DFT results

We ran DFT-r2SCAN on the Na self-interstitial (Naᵢ) in triclinic ordered K₀.₂₅Na₁.₇₅BaMgP₂O₈ in #1 and found that its volume occupied by a single inserted Na atom is 45.8 Å^3.